1. Ba3In2Bi3Sb (Cm): r2SCAN avg. distance from Bi to its 3 NNs 3.198 angstrom, avg. distance from Sb to its 3 NNs 3.001 angstrom
2. Sc3Rh(010) slab (Pnma), slab thickness = 12.6 Å: HSE06 density of electronic states g(E) within roughly 0.2 eV on either side of the Fermi level 0.799 states/eV per atom
3. Zr3MoSi2 (Pmc21), neutral Zr vacancy (site 3 of 3), 24-atom cell: r2SCAN+SOC density of electronic states g(E) within roughly 0.4 eV on either side of the Fermi level 0.743 states/eV per atom
4. Ta2Ni3(100) slab (P4/nmm), slab thickness = 7.8 Å: HSE06 density of electronic states g(E) within roughly 0.2 eV on either side of the Fermi level 0.585 states/eV per atom
5. Zr3TiN4 (P-1): PBEsol (remark: doubtful: it relaxed to a cell whose proportions differ from the given one's by over 8%) density of electronic states g(E) within roughly 0.4 eV on either side of the Fermi level 0.373 states/eV per atom
6. indium sesquitelluride (C2/m): r2SCAN+D3(BJ) density of electronic states g(E) within roughly 0.4 eV on either side of the Fermi level 0.309 states/eV per atom
7. IrTe5(010) slab (C2/m), slab thickness = 8.1 Å: PBEsol WF 4.77 eV
8. Ni4Al(001) slab (Imma), slab thickness = 11.9 Å: HSE06 (remark: doubtful: the cells may be in different spin or electronic states, so their differences needn't come from the stated change) magnetic moment per atom 0.48 Bohr magnetons per atom
9. Ti4InGeN2 (P-6m2): PBEsol C33 277.6 GPa, C44 116.2 GPa, VRH Poisson's ratio 0.268, longitudinal acoustic velocity (polycrystalline average) 6.715 km/s, speed of sound (shear waves, polycrystal) 3.781 km/s, elastic Debye temperature θ_D 529.4 K
10. ZrMo3S7Te (P3m1), neutral S vacancy (site 6 of 7), 36-atom cell, from the pure elements: rev-vdW-DF2 ΔE_f 3.50 eV
11. Ti2Ni2Al(100) slab (P4/mbm), slab thickness = 10.1 Å: PBEsol surface energy per unit area 2.55 J m⁻²
12. Hf3VTe8 (R-3m), free-standing 2D crystal, 2 monolayers: LDA density of electronic states g(E) within roughly 0.2 eV on either side of the Fermi level 0.489 states/eV per atom, spin polarization near E_F 57.96 %